second transition state (TS2) in the mechanism by which H3PO4 cleaves the Hf–O bond of HfF3-OHf(OH)3 (a cluster representing HfO2) in water, 3 further explicit waters, etchant at 1 mol/L, a path on which the metal first binds the new group; at this point: H transfer
functional: B3LYP-D4/C-PCM
Hf(central)–O(leaving) bond length: 2.118 Å
imaginary frequency (absolute value): 959 cm⁻¹

intermediate in the aqueous cleavage of the Hf-O bond of Hf(OH)3-OHf(OH)3 (a cluster model of HfO2) by NH2OH (by its O), 3 further explicit waters, etchant at 1 mol/L, a path on which the metal first binds the new group; at this point: with the bond whole and a new group other than water on the metal
functional: B3LYP-D4/C-PCM
Hf(central)–O(leaving) bond length: 2.170 Å

second transition state in the aqueous cleavage of the Hf-O bond of Hf(OSiH3)2(OH)-OSiH3 (a cluster model of a silicate of Hf) by F⁻, 3 further explicit waters, etchant at 1 mol/L, a path on which the metal first binds the new group; at this point: 2 H transfers
functional: B3LYP-D4/C-PCM
Hf(central)–O(leaving) bond length: 2.243 Å
imaginary frequency (absolute value): 1096 cm⁻¹

gas-phase protolysis Hf(N(CH3)2)3Cp + HCOOH → Hf(N(CH3)2)3(HCOO) + CpH
functional: ωB97X-D3(BJ)
r_Hf–O (new bond in product 1): 2.27 Å
first-product Mayer bond order for the newly created Hf–O bond: 0.97
net atomic charge of Hf in the first product by Hirshfeld partitioning: 0.72 e
r_H–C (new bond in product 2): 1.11 Å
Mayer bond order (MBO) of the newly formed H–C bond in the second product: 0.92

the first transition state in the aqueous cleavage of the Hf-O bond of Hf(OH)3-OHf(OH)3 (a cluster model of HfO2) by H3PO4, 1 further explicit water, etchant at 1 mol/L, a path on which the metal first binds the new group; at this point: Hf-O forms
functional: B3LYP-D4/C-PCM
Hf(central)–O(leaving) bond length: 1.971 Å
imaginary frequency (absolute value): 70 cm⁻¹
Hf-O distance (forming bond): 3.220 Å
angle between the forming bond and the leaving-group bond: 82 deg

Hf(OH)3-OHf(OH)3 + HF2⁻ + NH4⁺ (aq), TS3 of Hf-O cleavage, HfO2 cluster model, 3 further explicit waters, etchant at 1 mol/L, its parts already together, a path on which the metal first binds the new group; at this point: Hf-O breaks
functional: B3LYP-D4/C-PCM
Hf(central)–O(leaving) bond length: 2.952 Å
imaginary frequency (absolute value): 83 cm⁻¹

the second transition state in the aqueous cleavage of the Hf-O bond of Hf(OH)3-OZr(OH)3 (a cluster model of doped or mixed HfO2) by HCl, 3 further explicit waters, etchant at 1 mol/L, its parts already together, a path on which the metal first binds the new group; at this point: Hf-O breaks
functional: B3LYP-D4/C-PCM
Hf(central)–O(leaving) bond length: 3.020 Å
imaginary frequency (absolute value): 100 cm⁻¹

the product complex of the gas-phase reaction Hf(CH3)2Cp2 + HOSiH2OSiH2OH → Hf(OSiH2OSiH2OH)(CH3)2Cp + CpH, singlet; path: direct proton transfer from the second OH; second reactant: a molecular model of a pair of neighbouring silanols; surface modeled: silica
functional: ωB97X-D3(BJ)
r_Hf–O (bond formed during the reaction): 2.01 Å
Hf–O Mayer BO (bond made in the reaction): 0.86
r_H–C (bond formed during the reaction): 1.11 Å
H–C Mayer BO (bond made in the reaction): 0.92
r_H–O (bond formed during the reaction): 0.98 Å
H–O Mayer BO (bond made in the reaction): 0.84